According to MACE-MPA-0 (machine-learned potential), monoclinic HfZrPtP (space group P21/m, monoclinic) has a formation energy from the elements of -1.13 eV atom⁻¹.
According to DFT-PBEsol, monoclinic ordered Ga0.5Al0.5P0.25As0.75 (space group Cm, monoclinic) has a shortest bond length from P to its first coordination sphere of 2.371 Å and a d_max from P to its first coordination shell of 2.395 Å.
According to MS2, rhombohedral Sr3MgPtO6 (space group R-3c, rhombohedral) has a calculated energy gap of 3.02 eV.
According to DFT-PBEsol, monoclinic Pb2Ga2Te5 (space group Cm, monoclinic) has a D_calc of 6.772 g/cc, a ⟨dNN⟩ of 2.687 Å, a lattice constant a of 13.15 Å, a lattice parameter b of 6.427 Å, a lattice parameter c of 8.603 Å and a lattice parameter β (conventional cell) of 126.5 deg.
At the PET-MAD-S 1.6 (machine-learned potential) level, tetragonal WTiO4 (space group I-4m2, tetragonal) ((001) in-plane biaxial strain of +2%, no out-of-plane cell relaxation) (remark: without LO-TO splitting) shows a maximum zone-center phonon frequency (no LO-TO splitting) of 574 cm-1.
At the DFT-r2SCAN level, AuAg2CuIn12 (space group Pmm2) (+1.6% biaxial strain in the (100) plane) shows a d_max from Au to its first coordination shell of 3.000 Å and an ε⊥ (normal to the (100) plane) of -1.475 %.
According to GFN1-xTB (tight binding), trigonal SnSi5 (space group P3m1, trigonal) has a min. optical phonon freq. at Γ (imag. as negative) of 51.84 cm-1.
At the GFN1-xTB (tight binding) level, cubic AlB3P4 (space group P-43m, cubic) shows a volume per atom of 14.3 Å³ per atom.
At the DFT-PBEsol level, alpha-caustic soda shows a ⟨ε∞⟩ of 2.385 and an orientationally averaged refractive index in the long-wavelength limit of 1.544. Experiment gives it a refractive index of 1.472 (orthorhombic, at 589 nm, greatest principal value).
At the DFT-PBEsol level, hexagonal tungsten silicide shows a formation energy from the elements of -0.38 eV atom⁻¹. Measurements on WSi2 (tetragonal, I4/mmm) find a formation enthalpy of -91.5 kJ/mol.
At the DFT (LDA) level, trigonal Mn2Sb2O5 (space group P-3m1, trigonal) (remark: doubtful) shows a DOS within ~0.2 eV of EF of 0.224 states/eV per atom and a spin polarization around the Fermi energy of 35.44 %.
According to PET-OMat-S (machine-learned potential), monoclinic Hf3Zr4N7 (space group C2/m, monoclinic) has a min. optical phonon freq. at Γ (imag. as negative) of 91.54 cm-1.
According to PET-OMat-S (machine-learned potential), orthorhombic TiW2NbO8 (space group Cmm2, orthorhombic) (remark: doubtful: it relaxed to a cell whose proportions differ from the given one's by over 8%) has a volume per atom of 12.0 Å³ per atom.
At the MACE-MPA-0 (machine-learned potential) level, K3Rb3Bi2 (space group P-6m2) shows a volume per atom of 49.8 Å³ per atom.
At the PET-OMat-S (machine-learned potential) level, hexagonal Nb2CPb (space group P63/mmc, hexagonal) (remark: without LO-TO splitting) shows a maximum zone-center phonon frequency (no LO-TO splitting) of 597 cm-1.
At the DFT-PBE level, NbTa2O6 (space group P-3m1) (-2.4% biaxial strain in the (0001) plane) shows a DOS within ~0.2 eV of EF of 1.024 states/eV per atom and a direction-averaged in-plane stress σip (positive for tension) of -5.019 GPa.